Simulation summary

galena (PbS), (110) surface plane, 4.2-Å-thick slab by GLLB-SC -> calculated band gap 3.5 eV [experiment: bulk PbS (Fm-3m): band gap = 0.41 eV (bulk)]
Cs2SnI6 double perovskite, (111) surface plane, 20.0-Å-thick slab by DFT-PBE -> calculated smallest direct gap 0.148 eV
HfMoN2 (P-6m2) by DFT-PBEsol -> lowest optical phonon at the zone centre (negative if imaginary) 92.97 cm⁻¹
Li4NH (I41/a), (110) surface plane, 5.1-Å-thick slab by DFT-PBEsol -> surface energy 0.9 J/m²
Fe7Co (Im-3m) by DFT-PBEsol -> lattice constant a 5.593 Å
In2GaN3 (I-4m2), (100) surface plane, 5.2-Å-thick slab by PET-MAD-S 1.6 (machine-learned potential) -> surface energy 1.6 J/m²
ordered AlP0.5As0.5 (P-4m2), neutral Al-on-As antisite defect, 32-site supercell by DFT-PBEsol -> mean outward shift of the defect site's first shell of neighbours 0.093 Å, largest shift of a host atom 0.178 Å
MgSnAs2 (R3m), (11-20) surface plane, 4.3-Å-thick slab by revPBE -> electron affinity 3.9 eV